DFT results

formula	space group	functional	Debye temperature (elastic) [K]
La$_2$AuCu	P4/mmm, No. 123	HSE06	187.6
Ge3C	P3m1	GFN1-xTB (tight binding)	311.8
Rb$_2$SO$_2$F$_4$	I4/mmm, No. 139	PBEsol	208.6
TiIr2Al	I4/mmm	PBEsol	421.6